Simulation summary

HSE run on LiCl·H2O (Cmcm), vacancy on the Cl sublattice (V_Cl) finished: ε(+1/−1) − Ev = 4.53 eV, Ec − ε(+1/−1) = 2.41 eV
HSE run on SrLuCuS3 (Cmcm), Cu on the Lu site (Cu_Lu) (remark: further charges may be stable) finished: ε(−1/−2) − Ev = 0.67 eV, Ec − ε(−1/−2) = 1.60 eV
r2SCAN+rVV10 run on (0 1 0)-oriented C4H6ClCuN10 surface (P2/c), outermost layer Cl, subsurface a half layer of H and 2 C finished: surface energy per unit area = 0.2 J/m²
r2SCAN+rVV10 with HSE06 band edges run on CdAlSbS (R3m), substitutional Ni impurity at the Al site (Ni_Al) finished: ε(0/−1) − Ev = 0.57 eV, Ec − ε(0/−1) = 0.48 eV
r²SCAN run on (0001)-oriented Y3Mg3IrPdCu surface (P-6), outermost layer Mg3IrPd, subsurface Y3Cu finished: work function = 3.6 eV
r²SCAN run on L10 NiPt (P4/mmm), isolated Rh solute atom (remark: it replaces Pt; with a chemical potential of -0.22 eV for the replaced atom) finished: E_sol relative to the pure solute element = 0.06 eV
r2SCAN with HSE06 band edges run on β-Si3N4, substitutional Ti impurity at the Si site (Ti_Si), in the growth that favours it most finished: midgap formation energy = 1.47 eV
r2SCAN with HSE06 band edges run on InNbO4 (C2/m), H interstitial defect (H_i), in the growth that favours it most (remark: further charges may be stable) finished: midgap formation energy = 0.10 eV
r²SCAN run on HfTi7N8 (Fm-3m), isolated Cu solute atom (remark: it replaces Hf; with a chemical potential of -2.08 eV for the replaced atom) finished: E_sol relative to the pure solute element = 2.05 eV
r2SCAN+rVV10 with HSE06 band edges run on Ba3ThSe5S2 (Imm2), P on S's site finished: no. of unpaired e⁻ (charge +3) = 0.00, no. of unpaired e⁻ (charge +1) = 0.00, no. of unpaired e⁻ (charge 0) = 1, no. of unpaired e⁻ (charge -1) = 0.00
r²SCAN run on (1 0 0)-oriented rock-salt InAs surface, outermost layer InAs, subsurface InAs finished: outward displacement of the outermost As atoms relative to the slab centre = 0.05 angstrom, outward displacement of the outermost In atoms relative to the slab centre = -0.13 angstrom
r2SCAN+rVV10 run on Na8UO6 (R-3) finished: U–O nearest-neighbor distance = 2.11 angstrom, Na–O nearest-neighbor distance = 2.31 angstrom